| Crystal | Case | Method | Remark | Lower limit of log10 of the uptake rate on oxidised Mo over that on SiO2 (250 °C) | Lower limit of log10 of the uptake rate on oxidised Mo over that on SiO2 (350 °C) | Upper limit of log10 of the uptake rate on oxidised Mo over that on SiO2 (250 °C) | Upper limit of log10 of the uptake rate on oxidised Mo over that on SiO2 (350 °C) |
|---|---|---|---|---|---|---|---|
| amorphous MoO3 with 4.1 OH per nm² (a model of molybdenum's native oxide) versus amorphous SiO2 with 4.1 OH per nm² | initial uptake of tricarbonyl(trimethylenemethane)ruthenium after the inhibitor 3-hexyne (100 Pa; a layer with a one-molecule gap in each cell wherever it stays), precursor at 10 Pa | transition-state theory on HSE06-D3(BJ)//r2SCAN+rVV10 (no better than guessing on published processes) | r2SCAN+rVV10 missed its lab check on sticking probabilities; first steps on ideal surfaces, not a film's selectivity; one patch of a glass that a learned potential made; the limits are for a further step that takes 1 s or no time; the reference surface relaxed to a lower form; the slab has a lower form; this approach missed its lab check on selectivity; uptake on oxidised Mo is rough | 1.4 | -0.6 | 3.7 | 6.1 |